According to DFT-r2SCAN, RbKCuF6 (space group P312) has a V/N of 19 Å^3/atom.

According to r2SCAN+U, Y5Co2O12 (space group P1) has a net magnetization of 0.0 μB/atom.

At the DFT-r2SCAN level, PdCu5Al2 (space group Pbam) shows an interband ε2 at 3 eV of 11 and an interband ε2 at 5 eV of 5.8.

At the DFT-r2SCAN level, NiMnSe2 (space group P-3m1) shows an effective DOS Nv (T = 300 K) of 1.4e+19 per cm³, a ΔE to next VB (same spin) of 0.00 eV and an energy distance to the opposite-spin VBM of 0.24 eV.

According to DFT-r2SCAN, TlH2F3 (space group C2/c) has a V/N of 13 Å^3/atom.

According to DFT-r2SCAN, Al2S3 (space group Cc) has a number of 3p electrons per aluminum atom in filled states of 1.6, a number of 3p electrons per sulfur atom in filled states of 4.7 and a barycentre of the filled part of the S 3p band referenced to the valence band edge Ev of -2.50 eV.

At the DFT-r2SCAN level, Sr2Rh4InBi3 (space group P-4m2) shows an In quadrupolar coupling constant CQ (absolute value) of 75.9 MHz and a maximum indium nuclear quadrupole resonance (NQR) frequency of 12.6 MHz.

According to DFT-r2SCAN, RuRh5Pt2 (space group I4/mmm) has a reflectance at 450 nm of 76 %, a reflectance at 550 nm of 80 %, a reflectance at 633 nm of 81 % and a reflectance at 650 nm of 81 %.

According to DFT-r2SCAN, TaMnRu2 (space group P4/mmm) has a volume-normalised absorption cross-section of a small spherical particle in water over 400–700 nm of 6.5 μm²/μm³ and a volume-normalised absorption cross-section of a small spherical particle in water over 700–1350 nm of 4.0 μm²/μm³.

At the DFT-r2SCAN level, TiPd2Cu (space group P4/mmm) shows a wavelength at the reflectance minimum of 530 nm and a reflectance R(λ_dip) of 50 %.

According to DFT-HSE06, CsMg4BiSb2 (space group P4/mmm) has a calculated band gap of 1.2 eV.

At the r2SCAN+rVV10 level, Ca2TeS (space group R-3m) shows a bulk modulus B of 51 GPa.

At the DFT-r2SCAN level, BaCaCuF7 (space group P2_1/c) shows a ΔE to next VB (same spin) of 0.00 eV.

At the r2SCAN+U level, Fe2Cr3O12 (space group P-1) shows a maximum integrated spin magnetization within an atomic sphere of 3.94 μ_B.

According to r2SCAN+U, PbNiOsO6 (space group P312) has a minimum osmium–oxygen bond distance d_min of 1.86 Å, a minimum nickel–oxygen bond distance d_min of 2.02 Å and a minimum lead–oxygen bond distance d_min of 2.46 Å.

According to r2SCAN+rVV10, AgSe6I2 (space group P-1) has a ρ × λ (worst axis) of 180 ×10⁻¹⁶ Ω m².

At the r2SCAN+rVV10 level, LaAcTh2Sb4 (space group P2/m) shows a width of the energy range where the principal components of Re ε differ in sign of 0.00 eV and a ⟨ε2^inter⟩ (800–2500 nm) of 1.4.

According to DFT-r2SCAN, Mg3Pt2Ag (space group Cmmm) has a Bader volume averaged over Mg sites of 5.4 Å^3, a Bader volume averaged over Pt sites of 28.9 Å^3 and a Bader volume averaged over Ag sites of 23.6 Å^3.

At the r2SCAN+rVV10 level, Ba2BiSb2 (space group Immm) shows a volume-normalised absorption cross-section of a small spherical particle in water over 400–700 nm of 13 μm²/μm³ and a volume-normalised absorption cross-section of a small spherical particle in water over 700–1350 nm of 4.0 μm²/μm³.

According to DFT-r2SCAN, Mg6PdSn2 (space group P-62m) has a width of the energy range where the principal components of Re ε differ in sign of 0.00 eV and a ⟨ε2^inter⟩ (800–2500 nm) of 29.

At the DFT-r2SCAN level, SrCaCu2Si2 (space group P-3m1) shows a formation energy per atom of -0.4 eV/atom.

At the DFT-r2SCAN level, Ag5Al (space group Pmmn) shows a ħω_p of 7.55 eV, an rms band velocity at the Fermi level of 11.6 ×10⁵ m/s, an electrical resistivity times electron MFP of 10.5 ×10⁻¹⁶ Ω m², a minimum plasma frequency of 7.23 eV, a largest principal value of ωp of 8.09 eV and an electrical resistivity times electron mean free path (ρ·λ) for transport along the best axis of 9.17 ×10⁻¹⁶ Ω m².

According to r2SCAN+U+rVV10, K3Na3MnCl8 (space group R-3m) has a minimum manganese–chlorine bond distance d_min of 2.58 Å, a minimum sodium–chlorine bond distance d_min of 2.80 Å and a minimum potassium–chlorine bond distance d_min of 3.06 Å.

At the r2SCAN+rVV10 level, C7H3N3O4 (space group Pbcn) shows a number of 2p electrons per carbon atom in filled states of 2.6, a barycentre of the filled part of the C 2p band referenced to the valence band edge Ev of -4.63 eV, a number of 1s electrons per hydrogen atom in filled states of 0.7, a barycentre of the filled part of the H 1s band referenced to the valence band edge Ev of -5.32 eV, a number of 2p electrons per oxygen atom in filled states of 4.3 and a barycentre of the filled part of the O 2p band referenced to the valence band edge Ev of -3.24 eV.